Calculated properties

According to r2SCAN+rVV10, the band of the Si-O stretch of OH bonded to Si (mixed with the bend of OH bonded to Si; motion of the slab's own bonds; the lower in wavenumber of 2 such; one mode per cell) at the reacting site before the step O-MoOCl3* + H → O-MoOCl2* + HCl (earlier: MoOCl4 binds at O-H and loses Cl as HCl) on hydroxylated α-cristobalite SiO2(101) (single silanols, 4.9 OH/nm²) (1.6 nm² cell) (remark: such values missed their lab check in r2SCAN+rVV10; less sure, as it couples to atoms that were held) has a harmonic wavenumber of 880 cm-1.

At the r2SCAN+rVV10 level, a free-standing (111) film of 5 cation layers cut from polar orthorhombic (Pca21) HfO2 (polar axis c, 1×2 cell, with 3 × (OH⁻ added on the positive face and H⁺ added on the negative face) per 90 Å² cell) (remark: not checked against measurements) shows a mean bond length of O bound to 2 cations (at the polarization's positive face) of 2.02 Å and a mean Bader charge of O bound to 2 cations (at the polarization's positive face) of -1.29 e.

According to GGA-PBEsol, the band of the skeletal bend at CH bonded to two C and Hf (mixed with the bend of CH bonded to two C and Hf; skeletal bend at Hf bonded to five C, two N and two Si; the higher in wavenumber of 2 such; one mode per cell) at the reacting site after the step HfCp(NMe2)3 → Hf(C5H5)(NMe2)2* + NMe2* on clean silicon (100) surface with p(2×2) dimer buckling (1.2 nm² cell) (remark: the product may have lower forms) has a harmonic wavenumber of 829 cm-1.

According to r2SCAN+rVV10, a Cl atom (bonded to Si, and to Al of the surface; one of 2 alike) of intact adsorbed SiHCl3 on bare Al(111) surface (coverage 0.91 per nm²) (remark: partly dissociated, with a bond stretched by over 18%; at best metastable, as a reacted form is lower) has a bond length Cl-Si of 2.50 Å, a bond length Cl-Al (to the surface) of 2.31 Å and a height above the adsorbate-free surface's top heavy atom of 2.5 Å.

According to PBE0-D3(BJ)/SMD//B3LYP-D4, NH2O⁻-induced Si–Si bond breaking in water at a Si(OH)F-Si edge position of the H-passivated Si10 cage mimicking Si(100) (3 further explicit waters, etchant at 1 mol/L, associative path) (remark: this method missed its lab check) has a Gibbs energy of the reactant complex relative to the separated reactants (25 °C) of -33.0 kJ/mol, a Gibbs energy of the first transition state relative to the separated reactants (Si-O forms and H transfer, 25 °C) of -5.1 kJ/mol, a Gibbs energy of the first intermediate relative to the separated reactants (adduct, 25 °C) of -31.6 kJ/mol, a Gibbs energy of the second transition state relative to the separated reactants (Si-Si breaks, 25 °C) of -14.3 kJ/mol, a Gibbs energy of the second intermediate relative to the separated reactants (with the bond broken and a new group on the center, 25 °C) of -23.9 kJ/mol and a Gibbs energy of the third transition state relative to the separated reactants (H transfer, 25 °C) of -21.8 kJ/mol.

At the harmonic transition-state theory on r2SCAN+rVV10//rev-vdW-DF2 level, the reaction Cu(P(CH3)3)(acac)* → Cu(CH3C(O)CHC(CH2)O)(P(CH3)3)* + H* on Al-terminated θ-CuAl2(001) precovered with 21.9 Cu per nm² (1.83 nm² cell, acac: acetylacetonate) (remark: the same calculation in rev-vdW-DF2 missed its lab check on clean surfaces' barriers; the surface itself rearranges; a bond is so stretched that an adsorbate may be little more than its pieces; the layer rearranges into a lower form than its reference; an adsorbed state may be short-lived; it may split as it lands; counts from the reactant's rearranged layer; the top may be too high, as its layer is in a higher form than the reactant's; the layer is metastable; may be too fast, as any rise to the separated fragments isn't counted) shows a log10 of the forward rate constant in s⁻¹ (200 °C) of 1.9, a log10 of the forward rate constant in s⁻¹ (300 °C) of 3.6 and a log10 of the forward rate constant in s⁻¹ (400 °C) of 4.8.

At the LAK on r2SCAN geometries level, an O atom (bonded to 2 In and 2 Zn; 3.35 Å from the defect) at an O vacancy (charge +2; the missing O was bonded to 2 In and 2 Zn; nearest metals Zn at 2.3 Å, In at 2.4 Å, In at 2.4 Å, Zn at 2.7 Å and In at 3.8 Å) in amorphous oxide of In and Zn in the atomic ratio 5:1 (remark: such values missed their lab check; a learned potential made the glass) shows a quadrupole coupling C_Q of ¹⁷O of -2.05 MHz.

At the HSE06//r2SCAN+rVV10 level, the removal of one surface atom as AlF3(g) on OH-terminated a-Al2O3 with 3.6 HF/nm² adsorbed (rearranged structure) (1.11 nm² cell) (remark: not checked against measurements; a rebuilt layer, which a real surface needn't reach; an upper bound; one patch of a glass that a learned potential made) shows a removal energy (at the easiest site found, with any ligands taken from the surface) of 3.90 eV.

According to HSE06 (partly with r2SCAN force constants) + T-matrix and Boltzmann transport, W on the Ga site (WGa) in beta-Ga2O3 [C2/m] (octahedral Ga site, charge +2, 1 unpaired electron, no free-carrier scattering, 1e20 defects/cm³) (remark: the same calculation in r2SCAN missed its lab check on dopants that give free carriers; leaves out scattering by the defect's spin or reorientation) has a mean phonon-defect scattering rate from the mass change alone (1.5 THz) of 1.7 ns⁻¹, a mean phonon-defect scattering rate from the mass change alone (2 THz) of 9.9 ns⁻¹, a mean phonon-defect scattering rate from the mass change alone (3 THz) of 89 ns⁻¹, a mean phonon-defect scattering rate from the mass change alone (4 THz) of 55 ns⁻¹ and a mean phonon-defect scattering rate from the mass change alone (6 THz) of 27 ns⁻¹.

At the r2SCAN+rVV10//rev-vdW-DF2 level, O3 adsorbed on Ir(211) precovered with 1.8 CH2CHCH2 per nm² (1.09 nm² cell) (remark: the same calculation in rev-vdW-DF2 missed its lab check on clean surfaces; a stray imaginary mode, so a lower structure may lie near; an adsorbed state may be short-lived; it may split as it lands) shows an adsorption energy (negative if bound) of -3.94 eV.

At the RPBE level, diffusion of the pair of substitutional Cu and a vacancy on Si sites along the (211) twin boundary in C11b MoSi2 (remark: not checked against measurements) shows a migration barrier (along [1-20]) of 1.41 eV, a migration barrier (along [21-5]) of 1.60 eV and a migration barrier in the easiest direction minus the bulk's of 0.92 eV.

According to PBEsol ΔSCF on r2SCAN geometries, a defect pair of the H interstitial and Sc on the Si site (H(i)–Sc(Si)) in 4H-SiC (4H polytype, charge -2, on the Si site with 4 C at 1.88 to 1.89 Å, atom: Si with 4 C at 1.83 to 1.93 Å, 1.8 Å from the defect) (remark: such values missed their lab check; the frozen core may make Si's shifts 10 to 20% too large) has a core-level Si 2p binding-energy shift (relative to the same site in the perfect crystal) of -0.95 eV and a core-level Si 2p binding-energy shift (relative to the mean over Si's sites in the perfect crystal) of -0.97 eV.

According to rev-vdW-DF2, an ordered monolayer of the carboxylic acid C13H26O2 (R-COOH → RCOO* + H*, R = dodecyl, H* on a surface anion) on clean GaN(10-10) (3.04 molecules per nm², 1 per cell) (remark: this kind of calculation missed its lab check; such tilts were far too large) has a tilt of the tails from the surface normal of 57 degrees.

At the rev-vdW-DF2 level, the Langmuir–Hinshelwood step Zn(C2H5)2* + WO2Cl2* → Zn(C2H5)2Cl* + WO2Cl* on W(110) (remark: this method missed its lab check; a pose with a barely broken bond is lower; the path's real top is probably higher; only an estimate, as no saddle converged) shows an activation barrier from the separately adsorbed reactants of 1.61 eV.

According to r2SCAN molecular dynamics, one impact of a neutral 25 eV Ar atom on β-Si3N4(0001) slab functionalized with 6.0 NH2 and 6.0 NH per square nanometre, onto which 2.7 HCl per square nanometre were added (incident along the normal, aimed at a point 0.1 Å from the highest Si atom, on a line that passes 1.66 Å from H 4.3 Å above the top and 1.73 Å from N 3.3 Å above the top, slab at 0 K) (remark: not checked against measurements; the total energy wasn't well conserved; one trajectory, not a mean) has a kinetic energy of the reflected Ar of 1.81 eV and a share of its energy that the reflected Ar keeps of 7.2 %.

According to r²SCAN, an In atom (bonded to 5 O; to 6 O without the defect; 2.41 Å from the defect) at an O vacancy holding one H (charge -1; as H on metal; the missing O was bonded to 1 In, 2 Ga and 1 Zn; nearest metals Ga at 1.5 Å, Zn at 1.7 Å, In at 2.4 Å, Ga at 2.5 Å and Ga at 2.9 Å) in InGaZnO4 in the amorphous state (remark: such values missed their lab check, which had only other elements; a learned potential made the glass; it may ionize in a larger cell; metals trap two of the electrons, and in HSE06 such forms are almost never as stable as charge +1) has a quadrupole coupling C_Q of ¹¹⁵In of 266 MHz and a field-gradient asymmetry η of 0.05.

According to rev-vdW-DF2, CH3CH(CH3)OH/Ru(0001) precovered with tmm at a density of 2.9 nm⁻² (1.02 nm² cell, tmm: trimethylenemethane) has a net Bader charge on the adsorbate of -0.01 e, a work function change on adsorption of -0.37 eV and a highest harmonic wavenumber of the adsorbate of 3648 cm-1.

According to LAK on r2SCAN geometries, a Ga atom (bonded to 5 O at 1.84 to 2.13 Å) in non-crystalline In–Ga–Zn oxide with [In]:[Ga]:[Zn] = 3:2:1 (defect-free, quenched sample 3) (remark: such values missed their lab check; a learned potential made the glass) has a quadrupole coupling C_Q of ⁷¹Ga of -25.6 MHz.

According to r2SCAN+rVV10, the band of the antisymmetric C-H stretch of CH3 bonded to N (the lower in wavenumber of 2 such; one mode per cell) at the reacting site after the step SiMe3(NMe2) → SiMe3* + NMe2* on m-ZrO2(-111) surface without adsorbates (1.3 nm² cell) (remark: the product may have lower forms) has a mean length of the stretching bonds of 1.100 Å and a Cartesian force constant between the bond's two atoms (along the bond) of 27.8 eV/Å².

According to binary-encounter-Bethe (BEB) theory on G0W0 levels//ωB97X-D3(BJ), gaseous TiCl2(NEt2) (name: dichloro(diethylamido)titanium) (remark: not checked against measurements) has a total electron-impact ionization cross section at 10 eV of 0.170 Å², a total electron-impact ionization cross section at 12 eV of 0.732 Å², a total electron-impact ionization cross section at 15 eV of 3.54 Å², a total electron-impact ionization cross section at 20 eV of 9.17 Å², a total electron-impact ionization cross section at 30 eV of 17.0 Å² and a total electron-impact ionization cross section at 50 eV of 23.2 Å².